At the r²SCAN level, a (100)-oriented perovskite YRuO$_{3}$ surface (2 O termination above Y, from the bulk band edges) shows an ionisation energy of 4.5 eV. According to r²SCAN+rVV10 with HSE06 band edges, $\mathrm{O_{P}}$ in rhombohedral Na$_{4}$HgP$_{2}$ (R-3m) (remark: further charges may be stable) has a ZPL (h⁺ capture at q = -1) of 0.97 eV, a reorganisation energy λ for hole capture by a centre of charge -1 of 0.58 eV, a mean phonon energy of the q → q + 1 hole-capture transition with q = -1 of 14 meV and a crossing-point barrier for nonradiative multiphonon hole capture by the center in charge state -1 of 0.06 eV. At the r²SCAN level, a (211)-oriented skutterudite YRu$_{4}$P$_{12}$ surface (P termination above P, P, P and Ru$_{2}$P$_{2}$) shows a work function Φ of 5.0 eV. According to HSE, the (10-1) face of monoclinic sodium tetrahydroxidozincate (Na$_{2}$Zn(OH)$_{4}$) (P2$_{1}$/c) (NaO termination above H, from the bulk band edges) has a CBM depth below vacuum of 1.3 eV. At the r²SCAN level, the (0001) face of dolomite (calcium magnesium dicarbonate) (half a layer of Mg termination above CO$_{3}$, from the bulk band edges) shows an ionisation energy of 6.9 eV. At the r²SCAN level, Be on Ga's site next to O on N's site in wurtzite GaN (P63mc) shows a ΔE relative to the closest pair (lowest found, q = 0, d = 3.23 Å) of 0.40 eV, a ΔE relative to the closest pair (lowest found, q = 0, d = 3.73 Å) of 0.47 eV, a ΔE relative to the closest pair (lowest found, q = 0, d = 3.74 Å) of 0.47 eV and a ΔE relative to the closest pair (lowest found, q = 0, d = 4.54 Å) of 0.51 eV. At the r²SCAN+rVV10 level, a (110)-oriented orthorhombic MgCdTe$_{2}$ surface (Pmn2$_{1}$) (MgCdTe$_{2}$ termination above MgCdTe$_{2}$) shows a direction-averaged surface stress (tensile positive) of 0.2 N/m. At the r²SCAN+rVV10 with HSE06 band edges level, $\mathrm{Mg_{Na}}$ in cubic NaPrTe$_{2}$ (Fd-3m) (remark: 4f levels left out) shows a transition level ε(+1/0) measured from the VBM of 1.60 eV and a donor ionization energy (+1/0) of 0.02 eV. According to HSE, a (11-1)-oriented monoclinic C$_{3}$H$_{12}$Li$_{2}$N$_{6}$O$_{7}$S surface (C2/c) (H$_{3}$O termination above Li, from the bulk band edges) has a CBM depth below vacuum of 0.1 eV. According to r²SCAN+rVV10, a random solid solution of GaTe$_{0.5}$Se$_{0.5}$ (P6$_{3}$/mmc) has a formation energy from the elements of -0.5 eV per atom. At the r²SCAN level, the (310) surface of Bi2(SeO3)2(SeO4) (C2/c) (ending in Bi over BiO3) shows a theoretical band gap at the surface of 3.79 eV. At the r²SCAN level, the ($\mathrm{Sc_{Hf}}$–$\mathrm{Sr_{Hf}}$) defect complex in monoclinic hafnium zirconate (HfZrO$_{4}$) (Pc) (compositionally ordered alloy) shows a complex binding energy (isolated defects minus complex) for $\mathrm{Sc_{Hf}}$[0] + $\mathrm{Sr_{Hf}}$[0] → ($\mathrm{Sc_{Hf}}$-$\mathrm{Sr_{Hf}}$)[0] of 0.71 eV, a complex binding energy (isolated defects minus complex) for $\mathrm{Sc_{Hf}}$[−1] + $\mathrm{Sr_{Hf}}$[0] → ($\mathrm{Sc_{Hf}}$-$\mathrm{Sr_{Hf}}$)[−1] of 0.58 eV and a complex binding energy (isolated defects minus complex) for $\mathrm{Sc_{Hf}}$[−1] + $\mathrm{Sr_{Hf}}$[−2] → ($\mathrm{Sc_{Hf}}$-$\mathrm{Sr_{Hf}}$)[−3] of -0.24 eV. According to HSE, Zn vacancy in Zn2TeSe (I-42d) (remark: further charges may be stable) has a transition level ε(−1/−2) measured from the VBM of 0.71 eV and a transition level ε(−1/−2) measured down from the CBM of 1.57 eV. According to r²SCAN with HSE06 band edges, $\mathrm{Ni_{Zn}}$ in tetragonal BeZnGe$_{2}$As$_{4}$ (I-42m) (at the allowed chemical potentials that minimize its formation energy) has a defect formation energy at mid-gap of 0.81 eV. At the r²SCAN level, vanadium (V, which isn't a vacancy) on Si's site next to interstitial H in 4H-SiC (P63mc) shows a transition level ε(+2/+1) measured from the VBM of 0.55 eV, a transition level ε(+1/0) measured from the VBM of 1.05 eV, an acceptor ionization energy (0/−1) of 1.75 eV and a transition level ε(−1/−2) measured from the VBM of 2.26 eV. According to PBE0, the ($\mathrm{B_{Si}}$–$\mathrm{B_{Si}}$) defect complex in β-trisilicon tetranitride (P6$_{3}$/m) (remark: the host may rearrange around B_Si–B_Si(+1); the host may rearrange around B_Si–B_Si(0)) has a transition level ε(+1/0) measured from the VBM of 0.90 eV.